Computed values

HSE06 hybrid DFT predicts that CClF3 (space group Cmc21) has a computed band gap of 8.31 eV.
MPB, on r2SCAN with the gap of HSE06 gives orthorhombic zinc silicon nitride (space group Pna2₁, orthorhombic) a least pitch of two waveguides at 532 nm of 834 nm.